LaPdGa(101̄0) surface (P6̄2m, #189) (film thickness 18.6 Å) was studied in HSE, where its electron work function equals 2.36 eV.
Within HSE, RuPd₅GeSi₂(110) surface (Amm2, #38) (film thickness 3.5 Å) is found to have an electron work function of 4.54 eV.
UPb₂(100) surface (Cmmm, #65) (film thickness 9.0 Å) was studied in GGA-PBEsol, where its electron work function equals 3.89 eV.
Ta₂WMn(110) surface (P4/mmm, #123) (film thickness 11.0 Å) was studied in vdW-DF-cx, where its electron work function equals 4.84 eV.
Within r²SCAN, the (010) surface of ZrInSb2 (Amm2) (5.9 Å film) is found to have an electron work function of 4.23 eV.
Au₂In(100) surface (Cmc2₁, #36) (film thickness 4.4 Å) was studied in HSE (remark: doubtful: the cells may differ in a second way, such as a distortion that only some of them made, so their differences needn't come from the stated change), where its electron work function equals 4.32 eV.
Within vdW-DF2, the (100) surface of CsCu5Se3 (Pmma) (9.9 Å film) is found to have an electron work function of 4.34 eV.
Within HSE, Nb₆Mo₅Ru(001) surface (Immm, #71) (film thickness 13.5 Å) is found to have an electron work function of 4.54 eV.
Within TM, Ta₃C₂(0001) surface (R3̄c, #167) (film thickness 9.9 Å) is found to have an electron work function of 4.98 eV.
Within LDA, the (010) surface of Sc3SiTe2 (C2/m) (6.0 Å film) is found to have an electron work function of 3.65 eV.
Within SOGGA, a (010)-oriented slab of Sc₃Sb₂Te (approx. thickness: 12 Å, orientation: {110} (parent cubic basis), substitution: Nb for outermost Sb) is found to have an electron work function of 3.59 eV.
Within r²SCAN, RuRh₄Pt₄(100) surface (I4/mmm, #139) (film thickness 12.2 Å) is found to have an electron work function of 4.82 eV.
Within PBEsol+SOC, Fe₂IrAl₃(110) surface (P4/mmm, #123) (film thickness 4.1 Å) is found to have an electron work function of 4.66 eV.
Ru₂CoNiGe₄(010) surface (Cm, #8) (film thickness 9.3 Å) was studied in BEEF-vdW, where its electron work function equals 4.95 eV.
The (0001) surface of CoNi2Al4 (R-3m) (12.9 Å film) was studied in vdW-DF-cx, where its electron work function equals 4.15 eV.
MgSnP(100) surface (P4/nmm, #129) (film thickness 17.5 Å) was studied in r2SCAN+SOC, where its electron work function equals 3.91 eV.
PdNi(001) surface (C2/m, #12) (film thickness 17.3 Å) was studied in WC, where its electron work function equals 4.90 eV.
Within LDA, La₃Cu₂Sn₂(100) surface (Immm, #71) (film thickness 10.9 Å) (remark: doubtful) is found to have an electron work function of 3.52 eV.
Rh₃Cu(100) surface (I4/mmm, #139) (film thickness 5.6 Å) was studied in HSE03, where its electron work function equals 4.84 eV.
Sn₃Sb₂As(110) surface (I4/mmm, #139) (film thickness 12.0 Å) was studied in r2SCAN+SOC, where its electron work function equals 4.61 eV.
Within HSE, LaNi₂SnP(100) surface (P4/nmm, #129) (film thickness 8.5 Å) is found to have an electron work function of 3.91 eV.
Within r²SCAN, TaRh₃(0001) surface (R3̄m, #166) (film thickness 4.4 Å) is found to have an electron work function of 4.87 eV.
Within BEEF-vdW, Fe₃Ni₂(100) surface (Pmna, #53) (film thickness 8.0 Å) is found to have an electron work function of 4.92 eV.
Within GGA-PBEsol, a (001) film of Ba3Au2Ge4 (about 9 Å thick (on the ordered crystal's own axes), with La for the outermost Ba) is found to have an electron work function of 3.87 eV.